Calculated properties

formula; symmetry; system; functional; result
tetragonal Ba2Mg3Sb2O2; I4/mmm, tetragonal; -; HSE; calculated smallest direct gap 1.614 eV
triclinic Ag2CuPO4; P1, triclinic; -0.8% uniaxial strain parallel to [001]; HSE; volume 13.2 Å³/atom
corundum-type Mg4Ta2O9; -; biaxially strained by +1.5% in the (0001) plane; B3LYP; calculated smallest direct gap 6.100 eV
tetragonal NiAuAg4; P4/mmm, tetragonal; -; GGA-PBEsol; formation energy 0.38 eV/atom